## Mo3Al8 in C2/m, Cl-for-Al substitution, the 4i Al site whose nearest neighbor is Al at 2.68 Å, cell with β = 101°
PBEsol results
remark: not checked against measurements; may not be converged with the cell's size
ΔEf relative to the most stable Cl site (Al-rich limit set by E_f = 0 for a native defect): 2.43 eV
ΔEf relative to the most stable Cl site (Mo-rich limit set by E_f = 0 for a native defect): 0.12 eV
formation energy above that of the most favorable Cl site, for chemical potentials at the middle of their allowed range: 0.75 eV

## α-quartz SiO2 in P3221, C on O's site next to Ge on Si's site, charge 0, spin 1, about C1 symmetry
PBEsol on HSE06 geometries results
total spin population on the C atoms: 1.66 electrons
total spin population on the Ge atoms: 0.04 electrons
total spin population on the O atoms: 0.24 electrons
total spin population on the Si atoms: 0.06 electrons

## rocksalt magnesium oxide, B_{i}, charge +3, no free-carrier scattering
PBEsol (partly with r²SCAN force constants) + T-matrix and Boltzmann transport results
remark: the same calculation in r2SCAN missed its lab check on dopants that give free carriers; the defect's scattering is probably a little low
kL (300 K, defect conc. 1e17 cm⁻³): 54.2 W/m-K
300 K lattice thermal conductivity at a defect density of 1E18 cm-3: 53.8 W/m-K
lattice heat conductivity for 1 × 10¹⁹ defects per cubic centimeter at 300 K: 50.7 W/m-K
κL at 300 K with 1 × 10²⁰ defects/cm³: 35.2 W/m-K
lattice thermal conductivity at 300 K for a defect concentration of 1 × 10²¹ cm⁻³: 15.7 W/m-K

## the gas-phase dissociative ionization e⁻ + Pt(O2CH) → Pt⁺ + O2CH + 2 e⁻
r²SCAN-D4//ωB97X-D3(BJ) results
remark: not checked against measurements; includes a large, rough spin-orbit shift
Eth (thermochemical, 0 K): 12.19 eV

## hexagonal ruthenium in P63/mmc, hexagonal, silicon as a solute on the (0001) face, unreconstructed, with the B step (close-packed, with a triangular microfacet), on the vicinal (01-19) surface with terraces 10.5 Å wide on average, between A and B steps in turn, one Si per 8.1 Å of step, with Si attached to the step as an adatom
PBEsol results
remark: converged only to about 0.04 eV
work-function shift Δφ with respect to the clean surface: 0.05 eV

## the Σ67 (337)[1-10] symmetric tilt grain boundary in fcc Ir
r²SCAN results
remark: not checked against measurements; the work of separation may be too high; may not be converged
separation work: 4.79 J/m²

## In2O3 (amorphous), O atom (bonded to 4 In; 3.12 Å from the defect) at interstitial H (charge -1; as H on metal; nearest metals In at 1.8 Å, In at 2.0 Å, In at 2.5 Å, In at 3.3 Å and In at 3.7 Å)
r²SCAN results
remark: not checked against measurements; a learned potential made the glass; usually not the lowest form at this charge; without the cell's charged background, about 0.2 eV higher per unit of positive charge; with the core hole its sign may differ
initial-state oxygen 1s core-electron binding energy minus its mean value in the film without defects: 0.63 eV
initial-state O 1s core-level binding energy shift relative to the same atom in the defect-free structure: -0.08 eV

## orthorhombic zirconium monosilicide in Cmcm, orthorhombic, 0.2 at.% excess Zr
r²SCAN + dilute-defect thermodynamics results
remark: this method missed its lab check on diffusion in compounds; a lower path may exist
Ea^eff (V_Zr, a axis, 300 °C), formation + migration: 7.54 eV
effective activation energy for diffusion along a via the Si antisite-vacancy pair at 300 °C (formation + migration): 13.83 eV
total effective diffusion barrier (formation + migration) for Zr_i along [100] at 300 °C: 7.69 eV

## amorphous Al2O3 on an amorphous InGaZnO4 substrate, O atom (bonded to 3 Al at 1.77 to 1.87 Å; 4.3 Å from the defect's centre; 4.6 Å into the amorphous Al2O3 from the interface) at an O vacancy (charge 0; 0.4 Å into the amorphous Al2O3 from the interface) in a stack
PBEsol ΔSCF on HSE06 geometries results
remark: atoms' shifts narrowly missed their lab check; one small model of the interface; includes a wider rearrangement of the stack; the band offset between the layers probably has the wrong sign
oxygen 1s binding energy minus its average over the interior of the amorphous InGaZnO4 lacking the defect: -0.20 eV
oxygen 1s chemical shift excluding final-state screening, referred to the average photoemission line inside the amorphous InGaZnO4 film without the defect: -1.53 eV
O 1s CLS, screening part (ref. mean line inside defect-free a-InGaZnO4): 1.33 eV

## Cl in place of one Si atom in the top plane of the Si-terminated MnP-type RhSi(011) surface, axes b < a < c, Cl relaxes off the site
rev-vdW-DF2 results
remark: metastable, as the impurity lies lower away from the site
vertical offset of Cl above the highest atoms of the clean substrate: 1.10 Å
Cl offset from the lattice site: 1.68 Å
nearest-neighbor Cl–Rh distance: 2.39 Å
q_Bader(Cl): -0.44 e
maximum displacement of the host atoms: 0.20 Å

## a-Si2N2O with NH2, OH and NH surface densities of 1.7, 3.4 and 3.4 nm⁻², reaction GeH4 → GeH3* + H* (with the H going to the surface's N or O, opening one of the surface's Si-N bonds), 1.18 nm² cell
ωB97M-V//r²SCAN+rVV10 results
remark: not checked against measurements; its edge-sharing tetrahedra may be unusually reactive; one patch of a glass that a learned potential made; the slab has a lower form
reaction energy to the adsorbed products, relative to the separated reactants: -0.14 eV

## a 5-atom Pd cluster on bare GaN(10-10), unreacted with the surface
rev-vdW-DF2 results
remark: the same calculation in r2SCAN+rVV10 missed its lab check
energy of the heaped or upright form less the flat-lying form: 0.06 eV

## reaction Al(dmap)(CH3)* → Al(CH3)* + dmap* on Ni(111), dmap: 1-dimethylamino-2-propoxide
rev-vdW-DF2 results
remark: this method missed its lab check
transition-state energy relative to the adsorbed reactant: 0.83 eV

## amorphous HfO2 film surface with an areal OH density of 6.7/nm², reaction O-H* + MoCl5 → O-MoCl4* + HCl at a full inhibitor layer of butanethiol (bound by BuSH + OH* → C4H9S* + H2O; 3.3 per nm²), 1.19 nm² cell
optB88-vdW//r²SCAN+rVV10 results
remark: not checked against measurements; from a constrained structure, not a true saddle; one patch of a glass that a learned potential made; the products lie above the transition state
ETS relative to the separated reactants: -0.05 eV
ΔETS = ETS(with inhibitor) − ETS(without inhibitor), best site on each surface: 1.84 eV

## ferroelectric LiTaO3 in R3c, Sn on Li's site
r²SCAN with HSE06 band edges results
remark: such peaks were too low in GaN
PL band maximum ħω_max for radiative capture of a VBM hole in charge state +1: 2.38 eV

## In–Cs pair (neutral atoms, isolated), lowest electronic state found, head-on collision, by centre-of-mass energy
scalar-relativistic MP2 results
remark: not checked against measurements
turning-point distance for a collision energy of 1000 eV: 0.741 Å
turning-point distance for a collision energy of 3000 eV: 0.533 Å

## the aqueous cleavage of the Si-Si bond of Si(OH)3-SiH3 (a cluster model of silicon) by OH⁻, no further explicit waters, etchant at 1 mol/L, associative path
PBE0-D3(BJ)/SMD//B3LYP-D4 results
remark: this method missed its lab check; the change with temperature is unreliable; with so few waters the separated reactants lie too high, so the etchant seems too reactive
per-bond log10 TST rate (rate in s⁻¹) for 1 M etchant at T = 80 °C: 4.0

## cubic Pd3Bi2S2 in I213, cubic, r2SCAN structure
r²SCAN + Boltzmann transport with a constant mean free path results
remark: this method missed its lab check
ordinary low-field Hall coefficient RH at 295 K (negative for electrons): 4.84 ×10⁻¹⁰ m³/C

## amorphous In-Ga-Zn oxide (In:Ga:Zn = 5:1:6), H atom (of a hydroxyl; nearest O at 0.981 and 1.93 Å; its O has In at 2.23 Å (which has 6 O), Zn at 2.29 Å (4 O), In at 2.34 Å (6 O)) at interstitial H (charge -1; as a hydroxyl; nearest metals In at 2.6 Å, In at 2.7 Å, In at 2.7 Å, Zn at 2.8 Å and Ga at 2.9 Å)
LAK on r²SCAN geometries results
remark: such values missed their lab check, which had only other elements; a learned potential made the glass; metals trap two of the electrons, and in HSE06 such forms are almost never as stable as charge +1; includes a lasting rearrangement of the glass
²H QCC (C_Q): 0.247 MHz
asymmetry parameter of the nuclear quadrupole interaction: 0.05

## V_N near the Al2O3/Al0.25Ga0.75N(0001) interface, 4.0 Å into the Al0.25Ga0.75N from interface 1, the Ga face, (0001), of Al0.25Ga0.75N against Al2O3, at a site bonded to 2 Al + 2 Ga
r²SCAN results
remark: one site in one model; one charge is only metastable; the same calculation in HSE06 missed its lab check
energy of the 0/-1 transition level relative to the valence-band edge of Al0.25Ga0.75N: 3.00 eV

## Cl on Se's site in free-standing monolayer 1T-HfSe2
HSE06 results
remark: depends on the cell's size; not checked against measurements
uncharged-defect formation energy (μ from Cl2 gas and solid Se): -0.13 eV

## bare TiN(100) surface, reaction MoO2Cl2 → MoO2Cl* + Cl* at a full inhibitor layer of hexafluoroacetylacetone (enol) (bound by Hhfac → C5HO2F6* + ½ H2; 2.8 per nm²), 1.78 nm² cell, gas at 10 Pa
transition-state theory on optB88-vdW//r²SCAN+rVV10 results
remark: not checked against measurements; an unconfirmed saddle; its electronic state is in doubt; with estimated vibrations
activation energy for reaction out of the adsorbed state from the Arrhenius equation at 400 °C: 0.87 eV
log10(k/s⁻¹) from the adsorbed state at 400 °C: 4.0
log10 of forward reaction events per site per second at 400 °C, disregarding the reverse reaction: -6.0

## Ni impurity at the Σ9 (221)[1-10] symmetric tilt grain boundary in face-centered cubic Ag, one solute atom per 0.76 nm²
PBEsol results
remark: only its sign in r2SCAN was checked against measurements
ΔW_sep per solute atom (Rice-Wang), as-cleaved solute site, negative for embrittlement: 0.45 eV

## parallel-stacked bilayer H-MoTe2 sliding from AbA BcB to AbA CaC, under a vertical pressure of 1 GPa, sites lettered from the bottom, anions in capitals
LDA results
remark: not checked against measurements
EDW (shear wall, FK model): 1.250 eV/nm
γDW (tensile, Frenkel-Kontorova): 1.988 eV/nm
tensile domain wall thickness in the FK model: 4.07 nm